Computed values

DD-PBE0 on HSE06 geometries run on baddeleyite-type HfO2, S–Sr defect pair (S_{O}–Sr_{Hf}), charge +1, spin 1/2, on the O site with 3 Hf at a mean 2.08 Å, about C1 symmetry, nucleus: O with 4 Hf at 2.12 to 2.28 Å, 2.8 Å from the atom with the most spin (remark: this charge is never the stable one) finished: a_iso(¹⁷O) = -4.54 MHz, axial component of the ¹⁷O hyperfine tensor, (A∥ − A_iso)/2 = -2.20 MHz, ¹⁷O quadrupole coupling constant = -1.07 MHz, net spin within the atom's Voronoi cell = 0.013 electrons
DD-PBE0 on HSE06 geometries run on alpha-Al2O3 (space group R-3c), Cl on O's site next to Hf on Al's site, charge +1, spin 1/2, about C1 symmetry, nucleus: O with 3 Al at 1.85 to 2.05 Å and 1 Hf at 2.18 Å, 2.18 Å from the atom with the most spin finished: a_iso(¹⁷O) = -3.66 MHz, axial component of the ¹⁷O hyperfine tensor, (A∥ − A_iso)/2 = -3.83 MHz, ¹⁷O quadrupole coupling constant = 2.28 MHz, net spin within the atom's Voronoi cell = 0.043 electrons
PBEsol on HSE06 geometries run on monoclinic O2Zr (space group No. 14), Ni-for-Zr substitution (Ni_{Zr}), charge -2, spin 1, about C1 symmetry, nucleus: O with 3 Zr at 2.11 to 2.22 Å and 1 Ni at 2.31 Å, 2.31 Å from the atom with the most spin finished: a_iso(¹⁷O) = -12.1 MHz, axial component of the ¹⁷O hyperfine tensor, (A∥ − A_iso)/2 = -3.29 MHz, ¹⁷O quadrupole coupling constant = -0.85 MHz, net spin within the atom's Voronoi cell = 0.035 electrons
PBEsol on HSE06 geometries run on ordered Hf0.5Zr0.5O2 (space group No. 7), Al–Ta defect pair (Al_{Zr}–Ta_{Hf}), polar orthorhombic phase, Hf and Zr in alternate (001) planes, charge +1, spin 1/2, about C1 symmetry, nucleus: O with 1 Ta at 2.04 Å and 2 Zr at 2.04 to 2.33 Å, 2.67 Å from the atom with the most spin (remark: a lower, rearranged state exists) finished: a_iso(¹⁷O) = -6.43 MHz, axial component of the ¹⁷O hyperfine tensor, (A∥ − A_iso)/2 = -12.9 MHz, ¹⁷O quadrupole coupling constant = 2.12 MHz, net spin within the atom's Voronoi cell = 0.081 electrons
HSE06 hybrid DFT run on rock-salt MgO, Al–B defect pair (Al_{Mg}–B_{Mg}), charge +1, spin 1/2, about Cs symmetry, nucleus: O with 1 B at 1.53 Å and 5 Mg at 2.09 to 2.38 Å, 1.53 Å from the atom with the most spin finished: a_iso(¹⁷O) = -62.6 MHz, axial component of the ¹⁷O hyperfine tensor, (A∥ − A_iso)/2 = -5.98 MHz, ¹⁷O quadrupole coupling constant = -4.30 MHz, EFG asymmetry parameter η = 0.06, net spin within the atom's Voronoi cell = 0.043 electrons, net s-electron spin within the atom's projector augmented-wave sphere = 0.006 electrons